Calculated properties

reaction of adsorbed RuF5 with adsorbed H to give adsorbed RuF4 and adsorbed HF on Ru(0001) pre-covered with 11.8 H atoms per nm², slab cell with a surface area of 1.02 nm² by RPBE//rev-vdW-DF2 (remark: only an estimate, as no saddle converged; the clean surface's value is doubtful) => difference in gas-referenced transition-state energy between the covered and clean surfaces (covered − clean) 1.83 eV
N2H4* → 2 NH2* on Cp-precovered Ir(211) (1.6 Cp/nm²), slab cell with a surface area of 1.82 nm² by r2SCAN+rVV10//rev-vdW-DF2 (remark: the same calculation in rev-vdW-DF2 missed its lab check on clean surfaces' barriers; the clean surface's cell may differ in width) => difference in gas-referenced transition-state energy between the covered and clean surfaces (covered − clean) 0.45 eV
*Mo(N(CH3)2)4 → *Mo(CH3NCH2)(N(CH3)2)3 + *H over Zn/Mo(110) (Zn precoverage 14.3 atoms/nm²), slab cell with a surface area of 1.75 nm² by r2SCAN+rVV10//rev-vdW-DF2 (remark: the same calculation in rev-vdW-DF2 missed its lab check on clean surfaces' barriers; the barrier may be too high, as the path starts above the reactants' lowest state; it binds differently on the clean surface) => difference in gas-referenced transition-state energy between the covered and clean surfaces (covered − clean) 3.90 eV
the reaction Ni(dmap)2* → Ni(CH3N(CH3)CH2C(CH3)O)(dmap)* + H* on Ni/Si-terminated NiSi(111) precovered with 1.3 dmap per nm², 1.54 nm² cell, dmap: 1-dimethylamino-2-propoxide by optB88-vdW//rev-vdW-DF2 (remark: the same calculation in rev-vdW-DF2 missed its lab check on clean surfaces' barriers; the barrier may be far too high, as the path may not begin at the reactant's lowest pose; the clean surface was searched harder than the layer) => difference in gas-referenced transition-state energy between the covered and clean surfaces (covered − clean) 0.53 eV
reaction Rh(acac)(cod)* → Rh(cod)* + acac* on Rh(111) precovered with 5.1 O per nm², 1.57 nm² cell, acac: acetylacetonate, cod: 1,5-cyclooctadiene by RPBE//rev-vdW-DF2 (remark: DFT didn't follow the whole path; the clean surface's value is doubtful) => difference in gas-referenced transition-state energy between the covered and clean surfaces (covered − clean) 1.10 eV
Cl loss from adsorbed Si2Cl6 to give SiCl2SiCl3* and Cl* on Co/Si-terminated CoSi(100) with 20.5 atoms/nm² of predeposited Co, slab cell with a surface area of 1.17 nm² by optB88-vdW//rev-vdW-DF2 (remark: the same calculation in rev-vdW-DF2 missed its lab check on clean surfaces' barriers; it binds differently on the clean surface; further bonds break past the saddle) => difference in gas-referenced transition-state energy between the covered and clean surfaces (covered − clean) 0.81 eV
reaction HCl* → Cl* + H* on Ni-terminated δ-Ni2Si(100) (axes b < a < c) precovered with 3.8 SiCl per nm², slab cell with a surface area of 1.05 nm² by rev-vdW-DF2 (remark: this method missed its lab check on clean surfaces' barriers; the clean surface's value is doubtful) => difference in gas-referenced transition-state energy between the covered and clean surfaces (covered − clean) -0.19 eV
the reaction Al(CH3CH(CH2)CH3)3* → Al(CH3CH(CH2)CH3)2* + CH3CH(CH2)CH3* on Al-terminated RuAl(100) precovered with 2.5 (Cp) per nm², 1.61 nm² cell by RPBE//rev-vdW-DF2 (remark: the clean surface was searched harder than the layer; it binds differently on the clean surface) => difference in gas-referenced transition-state energy between the covered and clean surfaces (covered − clean) 1.90 eV
the reaction Sc(Me-amd)Cp2* → ScCp2* + Me-amd* on Al/Sc-terminated Al3Sc(111) precovered with 2.0 Me-amd per nm², 2.03 nm² cell, Me-amd: N,N'-dimethylacetamidinate by rev-vdW-DF2 (remark: this method missed its lab check on clean surfaces' barriers; it binds differently on the clean surface; the clean surface's value is doubtful) => difference in gas-referenced transition-state energy between the covered and clean surfaces (covered − clean) 2.72 eV
reaction SiCl* → Cl* + Si* on Ru/Si-terminated CsCl-type RuSi(110) precovered with 14.4 Si per nm², slab cell with a surface area of 0.97 nm² by RPBE//rev-vdW-DF2 (remark: the barrier may be too high, as the path starts above the reactants' lowest state; the saddle has no imaginary mode on a rigid slab; the surface itself rearranges) => difference in gas-referenced transition-state energy between the covered and clean surfaces (covered − clean) 0.46 eV
reaction Al(CH3)3* → Al(CH3)2* + CH3* on Al-terminated θ-CuAl2(001) precovered with 1.1 iPr-amd per nm², 1.83 nm² cell, iPr-amd: N,N'-diisopropylacetamidinate by RPBE//rev-vdW-DF2 (remark: the clean surface's cell may differ in width) => difference in gas-referenced transition-state energy between the covered and clean surfaces (covered − clean) 0.48 eV
reaction SiHCl3* → SiHCl2* + Cl* on Si-terminated C54-TiSi2(111) precovered with 3.9 (Cp) per nm², slab cell with a surface area of 1.82 nm² by r2SCAN+rVV10//rev-vdW-DF2 (remark: the same calculation in rev-vdW-DF2 missed its lab check on clean surfaces' barriers; the layer has a lower arrangement that the search missed; the clean surface's cell may differ in width) => difference in gas-referenced transition-state energy between the covered and clean surfaces (covered − clean) 1.20 eV
WOF4* → WOF3* + F* step on Si-terminated t-WSi2(112) at a CH3 precoverage of 4.8 nm⁻², slab cell with a surface area of 1.24 nm² by RPBE//rev-vdW-DF2 (remark: the layer rearranges into a higher form than its reference, and a lower one may exist; it binds differently on the clean surface; the clean surface's value is doubtful) => difference in gas-referenced transition-state energy between the covered and clean surfaces (covered − clean) 1.70 eV
the reaction Ti(CH3)Cl3* → TiCl3* + CH3* on Al-terminated Al3Ti(110) precovered with 17.1 H per nm², 1.4 nm² cell by rev-vdW-DF2 (remark: this method missed its lab check on clean surfaces' barriers; the saddle has no imaginary mode on a rigid slab; the layer rearranges into a higher form than its reference, and a lower one may exist; the search may have missed a lower arrangement of the layer; it binds differently on the clean surface) => difference in gas-referenced transition-state energy between the covered and clean surfaces (covered − clean) 0.81 eV
the reaction Ni(iPr-amd)2* → Ni(iPr-amd)* + iPr-amd* on Al/Ni-terminated NiAl(110) precovered with 3.0 C2H5 per nm², 1.64 nm² cell, iPr-amd: N,N'-diisopropylacetamidinate by rev-vdW-DF2 (remark: this method missed its lab check on clean surfaces' barriers; the surface itself rearranges; the clean surface was searched harder than the layer; DFT didn't follow the whole path; it binds differently on the clean surface) => difference in gas-referenced transition-state energy between the covered and clean surfaces (covered − clean) 0.92 eV
the reaction H2* → 2 H* on Al/Rh-terminated RhAl(110) precovered with 13.8 H per nm², 1.01 nm² cell by r2SCAN+rVV10//rev-vdW-DF2 (remark: the same calculation in rev-vdW-DF2 missed its lab check on clean surfaces' barriers; getting through the layer probably has a higher barrier; it binds differently on the clean surface; the top lies below the separated reactants or products) => difference in gas-referenced transition-state energy between the covered and clean surfaces (covered − clean) 0.61 eV
reaction Pt(CH3)3(Cp)* → Pt(CH3)3* + (Cp)* on Si-terminated PtSi(011) (axes b < a < c) precovered with 5.7 I per nm², slab cell with a surface area of 1.58 nm² by r2SCAN+rVV10//rev-vdW-DF2 (remark: the same calculation in rev-vdW-DF2 missed its lab check on clean surfaces' barriers; the surface itself rearranges; the layer rearranges into a higher form than its reference, and a lower one may exist; the clean surface's value is doubtful; it binds differently on the clean surface) => difference in gas-referenced transition-state energy between the covered and clean surfaces (covered − clean) 1.00 eV
the reaction Al(CH3)2Cl* → Al(CH3)Cl* + CH3* on Al/Co-terminated CoAl(110) precovered with 14.3 Al per nm², 0.91 nm² cell by r2SCAN+rVV10//rev-vdW-DF2 (remark: the same calculation in rev-vdW-DF2 missed its lab check on clean surfaces' barriers; the slab's lower magnetic state isn't used; the clean surface's value is doubtful) => difference in gas-referenced transition-state energy between the covered and clean surfaces (covered − clean) -0.01 eV